{"compound": "polycrystalline fluorite NiSi2 interconnect line with a 1 nm nonconducting liner", "system": "aspect ratio of 2, T = 295 K, totally diffuse walls, grain length matching line width", "method": "PBEsol + a Boltzmann-Landauer line model", "remark": "not checked against measurements; some of the line model's inputs missed their lab checks; the grain boundaries' resistance may not be converged", "per-length wire resistance in a 8 nm wide trench [Ω/μm]": 8910, "per-length wire resistance in a 10 nm wide trench [Ω/μm]": 4150, "per-length wire resistance in a 15 nm wide trench [Ω/μm]": 1140, "per-length wire resistance in a 20 nm wide trench [Ω/μm]": 485, "per-length wire resistance in a 50 nm wide trench [Ω/μm]": 41.0, "per-length wire resistance in a 12 nm wide trench [Ω/μm]": 2290}
{"compound": "polycrystalline bcc Mo interconnect line with a 1 nm nonconducting liner", "system": "trench twice as deep as wide, 295 K, diffuse walls, grain length a third of the conductor's width", "method": "PBEsol + a Boltzmann-Landauer line model", "remark": "not checked against measurements; some of the line model's inputs missed their lab checks; the grain boundaries' resistance may not be converged", "per-length wire resistance in a 12 nm wide trench [Ω/μm]": 1570}
{"compound": "polycrystalline face-centred cubic Al wire with a 2-nm nonconductive liner", "system": "aspect ratio of 2, T = 295 K, totally diffuse walls, grain length matching line width", "method": "LAK + a Boltzmann-Landauer line model", "remark": "not checked against measurements; some of the line model's inputs missed their lab checks", "per-length wire resistance in a 10 nm wide trench [Ω/μm]": 1350, "per-length wire resistance in a 15 nm wide trench [Ω/μm]": 297, "per-length wire resistance in a 20 nm wide trench [Ω/μm]": 115, "per-length wire resistance in a 50 nm wide trench [Ω/μm]": 8.51}
{"compound": "polycrystalline face-centred cubic Au wire with a 1-nm nonconductive liner", "system": "trench twice as deep as wide, 295 K, diffuse walls, grain length three times the conductor's width", "method": "PBEsol+SOC + a Boltzmann-Landauer line model", "remark": "not checked against measurements; some of the line model's inputs missed their lab checks; the grain boundaries' resistance may not be converged; the grain boundaries' resistance may depend on the cell", "per-length wire resistance in a 12 nm wide trench [Ω/μm]": 413}